Simulation summary

| Compound | Space group | System | Method | Remark | ΔE_sub [eV] |
|---|---|---|---|---|---|
| monoclinic HfZr3S6 | C2/m, no. 12 | substitutional Se on the S site (Se_S) (site 2 of 2), 1 of 18 replaced | SevenNet-l3i5 (machine-learned potential) | - | 0.42 |
| cubic AuIn2 | Fm-3m, no. 225 | substitutional Hg on the Au site (Hg_Au), 1 of 8 replaced | HSE06 | doubtful: it includes the strain energy of another functional's geometry | 0.83 |
| wurtzite ZnS | P63mc, no. 186 | substitutional Pt on the Zn site (Pt_Zn), 1 of 18 replaced | SevenNet-0 (machine-learned potential) | - | 1.45 |
| cubic Rh3Pt | Pm-3m, no. 221 | substitutional Fe on the Rh site (Fe_Rh), 1 of 24 replaced | r2SCAN | - | -0.64 |